Calculated properties

Formula; Space group; Case; Theory; Remark; Result
TiN; Fm-3m; Pd on Ti's site at the coherent twin boundary through the cations on (111); r2SCAN meta-GGA; -; "Bader charge of Pd (on the site nearest the fault plane) 0.17 e; distance from Pd to its nearest atom (on the site nearest the fault plane) 2.319 Å; Bader charge of Pd (far from the fault) 0.28 e; distance from Pd to its nearest atom (far from the fault) 1.996 Å; relaxation volume (far from the fault) 5.2 Å³"
pristine NiSi(010) in the Pnma setting with b as the smallest lattice parameter; -; "C atom (in CH3; bonded to 3 H, and to Si of the surface) of reacted AlMe2(OiPr) (split into C4H10AlO (on Ni and Si) and CH3 (on Si)), θ = 0.44 nm⁻²"; r2SCAN ΔSCF on r2SCAN+rVV10 geometries; "its lab check passed, but had no case like this; the thin slab distorts; the surface is metastable, as it has a lower form; other products may be lower"; core-level C 1s binding energy (from the Fermi level, calibrated to one measured line) 283.59 eV
aqueous Si-C hydrolysis of low-k OSG (cluster model Si(OSiH3)2(OH)-CH3); -; microsolvated by 3 additional waters, in pure water, direct adduct-free channel, not the lowest channel located; LC-ωPBE-D3(BJ)/SMD//B3LYP-D4; this method missed its lab check; Gibbs energy barrier at 25 °C (largest rise from the reactants or any minimum reached first) 209.2 kJ/mol
the reaction CH3CH(CH3)OH* → CH3C(CH3)OH* + H* on Ni(111); -; -; r2SCAN+rVV10//rev-vdW-DF2; not checked against measurements; reaction energy (each species adsorbed separately) 0.15 eV
amorphous Si3N4 surface with 4.3 F/nm² and 4.3 NH/nm²; -; etch step (*N)3SiF + CHF3(g) → (*N)2SiF2 + *N(CHF2) (CHF3 breaking the Si-N back bond), reacting Si: initial d(Si-F) = 1.58 Å, d(Si-N) = 1.73, 1.77, 1.80 Å, 1.73 Å bond broken, 1.16 nm² supercell; HSE06-D3(BJ)//r2SCAN+rVV10; "r2SCAN+rVV10 missed its lab check on barriers; a lower path may exist; its edge-sharing tetrahedra may be unusually reactive; one patch of a glass that a learned potential made; one site of one small amorphous model; the surface is metastable, as it has a lower form"; "activation barrier (from the adsorbed state) 3.45 eV; transition-state energy (relative to the separated reactants) 3.17 eV; reverse barrier 2.29 eV; overall barrier (largest rise from any state to a later one) 3.45 eV"
amorphous Ga-Zn oxide (Ga:Zn = 5:1); -; Ga atom (bonded to 4 O at 1.84 to 1.97 Å), defect-free, quenched sample 2; r2SCAN with semicore states; "such values missed their lab check; a learned potential made the glass; the sign means little, as η is near 1"; quadrupole coupling C_Q of ⁷¹Ga -22.7 MHz
S–Sn pair (neutral atoms, isolated); -; lowest-energy electronic solution found, vs. two non-interacting atoms; scalar-relativistic MP2; not checked against measurements; "interaction energy (1.2 Å apart) 53.51 eV; interaction energy (1.3 Å apart) 34.49 eV; interaction energy (1.4 Å apart) 21.17 eV; interaction energy (1.5 Å apart) 11.84 eV; interaction energy (1.6 Å apart) 5.409 eV; interaction energy (1.8 Å apart) -1.731 eV"
Si(100)-(2×1), with one OH and one H on each dimer, and every OH on the same side of the row; -; band of the O-H stretch of OH bonded to Si (2 modes per cell) at the reacting site before the step O-H* + Hf(NEtMe)4 → O-Hf(NEtMe)3* + HNEtMe, 1.2 nm² cell; DFT (PBEsol); not checked against measurements; infrared intensity (per cell, field normal to the surface) 36 km/mol
Si2H6 on Br-precovered Mo(110) (5.3 Br/nm²); -; surface cell area 1.12 nm²; rev-vdW-DF2; "an adsorbed state may be short-lived; only a state on top of the layer, and a chemisorbed one may have been missed; it may split as it lands"; "longest Si-H bond length within the adsorbate 1.50 Å; Si-Si bond length within the adsorbate 2.35 Å"
amorphous In-Ga-Zn-O (In:Ga:Zn = 1:3:2); -; "O atom (bonded to 3 Ga; to 1 In and 2 Ga without the defect; 3.36 Å from the defect) at an O vacancy (charge +2; the missing O was bonded to 1 In, 1 Ga and 1 Zn; nearest metals In at 2.4 Å, Zn at 2.4 Å, Ga at 3.2 Å, Ga at 3.3 Å and In at 3.4 Å)"; r2SCAN meta-GGA; "such values missed their lab check; a learned potential made the glass; includes a lasting rearrangement of the glass; the sign means little, as η is near 1"; "quadrupole coupling C_Q of ¹⁷O 5.67 MHz; field-gradient asymmetry η 0.92"
TiP-type hafnium monophosphide; -; -; rev-vdW-DF2; not checked against measurements; harmonic enthalpy of formation at 298 K (from solid Hf and black phosphorus) -1.333 eV/atom
monoclinic (P21/c) ZrO2 with La on 12.5% of the cation sites and compensating vacancies on 3.12% of the O sites, with the dopants filling adjacent cation planes in turn, normal to the polar phase's a axis; -; Zr28La4O62 periodic cell, no epitaxial constraint, relaxed lattice; HSE06 hybrid DFT; -; "mean static permittivity (at fixed strain) 21.1; lowest principal static permittivity (at fixed strain) 17.7; middle principal static permittivity (at fixed strain) 22.0; highest principal static permittivity (at fixed strain) 23.8"